First-principles data

We ran DFT-r2SCAN on Lu6MoSb2 [P-62m] and found that its enthalpy of formation is -0.6 eV atom⁻¹. When MgZn2S3 [Cc] is calculated with DFT-r2SCAN, the enthalpy of formation is -1.2 eV atom⁻¹. We ran DFT-r2SCAN on Er2O2Te [I4/mmm] and found that its enthalpy of formation is -3.3 eV atom⁻¹. When CF4 phase II is calculated with rev-vdW-DF2, the enthalpy of formation is -1.9 eV atom⁻¹. We ran DFT-r2SCAN on Fe7Ni5 [Cmmm] and found that its enthalpy of formation is 0.0 eV atom⁻¹. We ran DFT-HSE06 on InGeSe3 [P-31m] and found that its enthalpy of formation is -0.5 eV atom⁻¹. When HfWO4 [I41/amd] is calculated with r2SCAN+U, the enthalpy of formation is -2.9 eV atom⁻¹. When MgAl2GeN4 [I-42m] is calculated with DFT-HSE06, the enthalpy of formation is -1.0 eV atom⁻¹. When BeZnSn2As4 [I-42m] is calculated with r2SCAN+rVV10, the enthalpy of formation is -0.2 eV atom⁻¹. When Tl2Ba3O6 [I4/mmm] is calculated with DFT-r2SCAN, the enthalpy of formation is -1.9 eV atom⁻¹. We ran revTPSS on L11 NiCu [R-3m] and found that its enthalpy of formation is 0.0 eV atom⁻¹. We ran r2SCAN+rVV10 on Y6P5 [C2/m] and found that its enthalpy of formation is -1.7 eV atom⁻¹. When CsSn2(AsO4)3 [R-3c] is calculated with DFT-HSE06, the enthalpy of formation is -1.5 eV atom⁻¹. When SrZnAs2O7 [P21/c] is calculated with DFT-r2SCAN, the enthalpy of formation is -1.9 eV atom⁻¹. When Mg2ZnTe3 [Imm2] is calculated with r2SCAN+rVV10, the enthalpy of formation is -0.8 eV atom⁻¹. When Mg2GaSbO6 [R3] is calculated with DFT-HSE06, the enthalpy of formation is -2.2 eV atom⁻¹. When SrLa2Ga6 [P6/mmm] is calculated with DFT-r2SCAN, the enthalpy of formation is -0.8 eV atom⁻¹. We ran r2SCAN+rVV10 on Li2HgBi [Fm-3m] and found that its enthalpy of formation is -0.4 eV atom⁻¹. When Ge3TeSe2 [P3m1] is calculated with optB86b-vdW, the enthalpy of formation is -0.2 eV atom⁻¹. We ran DFT-HSE06 on La2MgO4 [Cmce] and found that its enthalpy of formation is -3.3 eV atom⁻¹. When ZrGeO4 [I41/a] is calculated with PBE0, the enthalpy of formation is -2.7 eV atom⁻¹. Experimentally, MnSi (P213) has a formation enthalpy of -58.8 kJ/mol, or -0.305 eV/atom (298 K). When B20 MnSi is calculated with DFT-r2SCAN, the enthalpy of formation is -0.3 eV atom⁻¹. We ran DFT-r2SCAN on YUB8 [Cmmm] and found that its enthalpy of formation is -0.6 eV atom⁻¹. When CaGd4O7 [P-1] is calculated with DFT-r2SCAN, the enthalpy of formation is -3.6 eV atom⁻¹. We ran r2SCAN+U on Ba2CuScO4 [P4/mmm] and found that its enthalpy of formation is -2.9 eV atom⁻¹. When Nd4Zn3Ga [R-3m] is calculated with DFT-r2SCAN, the enthalpy of formation is -0.4 eV atom⁻¹. We ran r2SCAN+rVV10 on Ag3Bi7S12 [C2/m] and found that its enthalpy of formation is -0.4 eV atom⁻¹. We ran DFT-r2SCAN on TlBa2RuO6 [Fm-3m] and found that its enthalpy of formation is -1.9 eV atom⁻¹. When Mg3Ga2Se6 [C2] is calculated with DFT-HSE06, the enthalpy of formation is -1.1 eV atom⁻¹. When Cu2InAlTe4 [I-42m] is calculated with r2SCAN+rVV10, the enthalpy of formation is -0.4 eV atom⁻¹. Measurements on In2S3 (I41/amd) find a formation enthalpy of -85 kcal/mol, or -0.737 eV/atom (298 K). We ran r2SCAN+rVV10 on In2S3 [Fddd] and found that its enthalpy of formation is -0.7 eV atom⁻¹. We ran DFT-r2SCAN on SrGe2 [I41/amd] (no spin) and found that its enthalpy of formation is -0.5 eV atom⁻¹.